First-principles data

[ωB97M(2)//PBE0-D3(BJ)] gas-phase reaction MoHCl4 → MoCl3 + HCl (remark: not checked against measurements): reaction enthalpy at 298 K = 36.6 kJ/mol
[CCSD(T)//PBE0-D3(BJ)] gas-phase reaction SiF3CH3 → CH3F + SiF2 (remark: not checked against measurements): reaction enthalpy at 298 K = 407.5 kJ/mol